DFT results

| Crystal | System | Method | Remark | Energy of the defect at the boundary minus that of the same defect in bulk MoSi$_{2}$ [eV] |
|---|---|---|---|---|
| diffusion of the interstitial F along the (112)[1-10] symmetric tilt grain boundary in C11b MoSi2 | - | r²SCAN | not checked against measurements; some host atoms leave their sites in the lowest form; not relaxed in its magnetic state | -3.07 |
| diffusion of the Si self-interstitial along the coincidence interface of tetragonal MoSi2(110) with Ta-terminated WC-type TaN(0001) | matched at 4:9 surface cells, rotated by 0.1°, TaN strained by 2.8% and 2.5% | GGA-PBEsol | the same calculation in r2SCAN missed its lab check; an idealized interface | -1.97 |